Calculated properties

Calculations on Ge1 O8 Pb1 Si2 (space group C2/m) with SevenNet-0 (machine-learned potential) yield a heat of formation of -1.80 eV atom⁻¹.
Calculations on Mg3 Se4 Zn1 (space group C2/m) with PBEsol+D3(BJ) (remark: doubtful: it includes the strain energy of another functional's geometry) yield a heat of formation of -1.05 eV atom⁻¹.
Calculations on Ag2Al2SSe3 (space group P3m1) with PET-OMAD-S+D3(BJ) (machine-learned potential) yield a heat of formation of -0.34 eV atom⁻¹.
With MS2, we obtain for ScInAlN3 (space group P3m1) (remark: doubtful: it includes the strain energy of another functional's geometry) a heat of formation of -0.95 eV atom⁻¹.
Calculations on Co1 Er2 O4 (space group Cmce) with PBE+U yield a heat of formation of -3.10 eV atom⁻¹.
Calculations on Cd1 Mg1 O3 Zn1 (space group Imm2) with PBE yield a heat of formation of -1.68 eV atom⁻¹.
Calculations on Co12Ni8B6Sb3 (space group Fm-3m) with PBE yield a heat of formation of -0.16 eV atom⁻¹.
Calculations on delta-MoN (space group P63mc) (started as P63mc) with PET-OMAD-S (machine-learned potential) yield a heat of formation of -0.63 eV atom⁻¹. In the lab, MoN (phase not stated) shows a formation enthalpy of -17 kcal/mol.
Calculations on Ba2 O5 W1 (space group Pnma) with PBEsol yield a heat of formation of -2.93 eV atom⁻¹.
Calculations on Cd2 O5 Sb2 (space group P-3m1) with rev-vdW-DF2 yield a heat of formation of -1.08 eV atom⁻¹.
Calculations on Sn2Ge3Si7 (space group Cm) with r2SCAN yield a heat of formation of 0.12 eV atom⁻¹.
With LDA, we obtain for Pb1 Te2 Zn1 (space group P-4m2) a heat of formation of -0.08 eV atom⁻¹.
With LDA, we obtain for Co1 Cu2 Ni1 (space group P3m1) (remark: doubtful: it includes the strain energy of another functional's geometry) a heat of formation of 0.03 eV atom⁻¹.
With PW91, we obtain for As2 S6 Ti1 Tl2 (space group P-3) a heat of formation of -0.56 eV atom⁻¹.
Calculations on Cs2 La1 Lu1 S4 (space group C2/m) with PBE yield a heat of formation of -1.84 eV atom⁻¹.
Calculations on Al2 Ba1 O6 Zr1 (space group R32) with r2SCAN yield a heat of formation of -3.15 eV atom⁻¹.
With PET-OMat-S (machine-learned potential), we obtain for Co2 Fe1 Ni4 (space group R-3m) a heat of formation of 0.00 eV atom⁻¹.
With MACE-MPA-0 (machine-learned potential), we obtain for Ba1 Ca1 O6 Zr2 (space group Pmm2) a heat of formation of -3.34 eV atom⁻¹.
Calculations on Ge4 S1 Se3 (space group P4/mmm) with LDA (remark: doubtful: it includes the strain energy of another functional's geometry) yield a heat of formation of -0.24 eV atom⁻¹.
With rev-vdW-DF2, we obtain for Bi3 Ge1 Sb1 Se7 (space group P3m1) a heat of formation of -0.34 eV atom⁻¹.
With PBEsol, we obtain for CdInGaS4 (space group P222) a heat of formation of -0.64 eV atom⁻¹.
Calculations on Cd1 O6 Sn2 Zn1 (space group R3) with PBE (remark: doubtful: it includes the strain energy of another functional's geometry) yield a heat of formation of -1.29 eV atom⁻¹.
Calculations on Mg2CdZnO4 (space group Pm) with PBE yield a heat of formation of -1.92 eV atom⁻¹.
With MACE-MPA-0 (machine-learned potential), we obtain for Co3 Rh1 (space group Cmmm) a heat of formation of 0.05 eV atom⁻¹.
Calculations on Te1 Zn1 (space group R3m) with PET-OMat-S (machine-learned potential) yield a heat of formation of -0.48 eV atom⁻¹. In experiments on Te1 Zn1 (F-43m), the formation enthalpy is -117.57 kJ/mol.
Calculations on Au1 Co1 Sn8 (space group C222) with r2SCAN yield a heat of formation of 0.04 eV atom⁻¹.
Calculations on C3 Ge2 Si1 (space group P3m1) with PBEsol yield a heat of formation of 0.26 eV atom⁻¹.
With rSCAN, we obtain for Nb1 O6 Sc1 Sr2 (space group P4/mmm) (remark: doubtful: it includes the strain energy of another functional's geometry) a heat of formation of -3.33 eV atom⁻¹.
Calculations on PbMgSeTe (space group R3m) with PBEsol yield a heat of formation of -0.71 eV atom⁻¹.
With PET-OMat-S (machine-learned potential), we obtain for Fe1 Pd1 (space group R-3m) a heat of formation of 0.00 eV atom⁻¹.
With PBE, we obtain for Mn2FeCo9 (space group P4/mmm) a heat of formation of 0.07 eV atom⁻¹.
With PET-OMat-S (machine-learned potential), we obtain for Cd4 Pb4 S7 Se1 (space group Cm) a heat of formation of -0.51 eV atom⁻¹.